Computed values

Within r2SCAN+rVV10//rev-vdW-DF2, breakdown of CCHCC already adsorbed on rhodium (211) into CCHC* and adsorbed C (remark: the same calculation in rev-vdW-DF2 missed its lab check; the slab's lower magnetic state isn't used) is found to have an activation energy from the adsorbed reactant of 0.92 eV.